First-principles data

Task: estimate the HSE06 result for rhombohedral barium titanate.
Answer: formation energy -3.23 eV/atom
In the lab, BaTiO3 (P4mm) shows a formation enthalpy of -394.8 kcal/mol.

Q: What does r²SCAN give for the (110) surface of Bi14MoO24 in P1?
A: The surface energy σ is 0.25 J m-2.

Task: estimate the r²SCAN result for the (041) surface of orthorhombic SrZr2O5 in Cmcm.
Answer: surface energy σ 1.05 J m-2

Q: What does r²SCAN give for tetragonal Ni6Zn2C in P4/mmm?
A: The formation energy is -0.10 eV/atom.

Task: estimate the r²SCAN result for monoclinic AgPtO2 in P2/m.
Answer: formation energy -0.46 eV/atom

Q: What does r²SCAN give for hexagonal Ba2Sn3O8 in P63mc?
A: The cell volume per atom is 16.9 Å³ per atom.

Q: What does r²SCAN give for hexagonal InAlO3 in P63/mmc (carriers: holes, level: amset, length: 16, thickness: 5, oxide: 1, gates: 2, supply: 0.7, off: -8)?
A: The subthreshold swing (SS) of the p-channel transistor is 72 mV per decade, the drain-induced barrier lowering (DIBL) of the p-channel transistor is 61 mV/V, the longitudinal hole mobility μp in the channel is 24.7 cm²/Vs and the hole–polar-phonon scattering rate in the channel is 54.6 per ps.

Task: estimate the r2SCAN with the coupling to phonons result for Tb2SeS in R3m.
Answer: electronic specific heat coefficient γ calculated with r2SCAN 1.43 mJ/(mol K²)

Q: What does r²SCAN give for the (010) surface of orthorhombic Ca2AgSi3 in Fmmm?
A: The work function is 2.01 eV.

Task: estimate the r2SCAN+rVV10 result for monoclinic PdGeTe4 in P2/m.
Answer: formation energy -0.17 eV/atom

Task: estimate the r²SCAN result for corundum-type Mg4Ta2O9.
Answer: mass density 6.20 g/cm3, formation energy ΔEcp relative to the most competing phases -24 meV per atom and crystal binding energy relative to isolated atoms 6.32 eV/atom

Task: estimate the r2SCAN+rVV10 result for monoclinic Cd2Sn2As3P in C2.
Answer: formation energy -0.17 eV/atom